DFT results

crystal, space group, system, functional, remark, result
SrPd4In, F-43m, "Au substituting for Pd, 1 in 16", HSE06, -, substitution energy E_sub -0.08 eV
TiNbCSn, P-6m2, "Pb substituting for Sn (next to 6 Nb and 6 Sn), 1 in 8", LDA, doubtful: it includes the strain energy of another functional's geometry, substitution energy E_sub 0.71 eV
(110) cubic TiAu2Al surface, No. 225, 4.5 Å film, HSE06, -, calculated energy band gap 0.00 eV
BaMnRhP2, I-4m2, "(100) surface, 3.9 Å film", SOGGA, -, DOS near EF (about ±0.2 eV) 0.709 states/eV per atom; spin polarization around the Fermi energy -23.72 %; largest atomic spin magnetic moment 3.181 μ_B